{"compound": "HgPo4SiTl2", "space_group": "I-42m, tetragonal", "method": "HSE06 hybrid DFT", "theoretical energy band gap [eV]": 0.29}
{"compound": "Au5Mg4Sn4", "space_group": "P-43m, cubic", "method": "DFT (PBE)", "magnetization M [μB/atom]": 0.00}